DFT results

Task: estimate the r2SCAN+rVV10 result for Cu3 In2 Sb4 [P3].
Answer: magnetic moment 0.00 μB/atom

Q: What does vdW-DF3-opt2 give for Rb2 Sb1 Sc1 Se4 [R-3m]?
A: The magnetic moment is 0.00 μB/atom.

Q: What does DFT-r2SCAN give for TiV2Pd9 [P-3m1]?
A: The magnetic moment is 0.00 μB/atom.

Task: estimate the DFT-r2SCAN result for Al1 O8 Sr4 Ta1 [Cmmm].
Answer: magnetic moment 0.00 μB/atom